Calculated properties

SiH3(NiPr2) adsorbed on the clean, buckled-dimer Ge(100)-p(2×2) surface, molecular adsorbate, areal density 0.78 nm⁻² by rev-vdW-DF2//r2SCAN+rVV10 (remark: the same calculation in r2SCAN+rVV10 missed its lab check) → adsorption energy, negative when adsorption is favourable -0.80 eV